Computed values

Q: What does HSE06+D3 give for a two-dimensional (2D) nanosheet of rhombohedral CaZnAsCl (space group R-3m, no. 166) (2 layers)?
A: The average electron effective mass is 0.11 m₀.

Q: What does PET-MAD-S 1.6 (machine-learned potential) give for the (100) surface of MgHgTe2 (space group Pmn21) (11.5 Å film)?
A: The specific surface energy is 0.30 J/m².

Task: estimate the SevenNet-l3i5 (machine-learned potential) result for rhombohedral In5Te2Se2S (space group R3m, no. 160).
Answer: bulk modulus 35 GPa

Task: estimate the DFT (PBEsol) result for a neutral Ta vacancy in tetragonal TaMo7 (space group P4/mmm, no. 123) (32-atom cell, Ta-rich).
Answer: formation energy E_f 3.95 eV

Q: What does DSH give for an Al-on-In substitution in chalcopyrite AgInS2 (1 in 8)?
A: The theoretical largest eigenvalue gap in the neighborhood of the Fermi level is 2.121 eV and the theoretical occupied-unoccupied gap is 2.121 eV.
When undoped AgInS2 (chalcopyrite, I-42d) is measured, the band gap is 1.9 eV (direct, at unspecified low temperature, electroreflectance).

Task: estimate the HSE12s result for FeMnCo2Ni8 (space group P-31m).
Answer: atomic volume 12.7 Å3/atom

Q: What does r²SCAN+D3(BJ) give for monoclinic In4S3Se3 (space group Pm, no. 6)?
A: The average electron effective mass is 0.17 m₀.

Task: estimate the MS-B86bl result for a neutral Ta vacancy (site 2 of 4) in Ta4V2C3 (space group P3m1) (36-atom cell, from the pure elements) (remark: doubtful: it includes the strain energy of another functional's geometry).
Answer: formation energy E_f 4.93 eV

Task: estimate the HSE06+D3(BJ) result for a S-on-P substitution in trigonal HgP2 (space group P-3m1, no. 164) (1 in 18).
Answer: theoretical occupied-unoccupied gap 0.000 eV

Q: What does MACE-MPA-0 (machine-learned potential) give for Mg4IrPdIn2 (space group P-6m2)?
A: The atomic volume is 20.1 Å3/atom.

Q: What does DFT (PBEsol) give for the (11-20) surface of GaAl3N2P2 (space group P3m1) (3.5 Å film)?
A: The specific surface energy is 0.50 J/m².

Q: What does DFT (PBEsol) give for tetragonal HfV2Ga4 (space group I4/mmm, no. 139)?
A: The formation energy is -0.41 eV atom⁻¹.

Q: What does r²SCAN+D3(BJ)+SOC give for the (11-20) face of hexagonal PtPd3 (space group P-6m2, no. 187) (5.5 Å film)?
A: The work function φ is 5.15 eV.

Task: estimate the OFR2 result for orthorhombic Ba2NiPtGe6 (space group Amm2, no. 38).
Answer: DOS near EF (about ±0.4 eV) 0.364 states/eV per atom

Q: What does DFT (PBEsol) give for orthorhombic LiCu2GaS4 (space group Fmm2, no. 42)?
A: The a-axis length is 7.637 Å, the unit-cell parameter b is 7.644 Å, the unit-cell parameter c is 9.981 Å, the D_calc is 3.785 g cm⁻³, the average nearest-neighbor distance ⟨dNN⟩ is 2.262 Å and the average distance from Li to its 4 nearest neighbors is 2.373 Å.

Q: What does HISS give for the (110) face of orthorhombic InGaAlP3 (space group Cmc21, no. 36) (11.6 Å film)?
A: The electron affinity is 3.56 eV.

Task: estimate the r²SCAN+rVV10 result for monoclinic Sn4O3Se3Te2 (space group Pm, no. 6).
Answer: atomic volume 24.0 Å3/atom

Q: What does r2SCAN meta-GGA give for a Ga-on-Al substitution (9-fold site) in orthorhombic PdAl3 (space group Pnma, no. 62) (1 in 24)?
A: The energy of substitution is 0.18 eV.

Task: estimate the DFT (PBEsol) result for Y3Au7Ga4 (space group P-1).
Answer: DOS near EF (about ±0.4 eV) 0.479 states/eV per atom

Q: What does EAM (force field) give for the (11-20) face of hexagonal NiCu3 (space group P-6m2, no. 187) (6.2 Å film)?
A: The specific surface energy is 2.39 J/m².

Q: What does WC give for a B-on-C substitution (site 2 of 2) in hexagonal Ta4AuC3 (space group P63/mmc, no. 194) (16.7% B)?
A: The DOS near EF (about ±0.4 eV) is 0.405 states/eV per atom.

Task: estimate the HSE06 hybrid DFT result for a thin film exposing the (0001) face of AcAt3 (about 12 Å thick).
Answer: ionisation energy 6.02 eV

Q: What does HSE06 hybrid DFT give for the (001) face of triclinic Fe4PdNi7 (space group P-1, no. 2) (12.3 Å film)?
A: The work function φ is 4.82 eV.

Q: What does r2SCAN meta-GGA give for a Co-on-Ni substitution (site 2 of 3) in rhombohedral Ba6Ni5O15 (space group R32, no. 155) (1 in 5)?
A: The cell spin magnetic moment is 3.001 μB and the maximum local spin moment is 1.723 μB.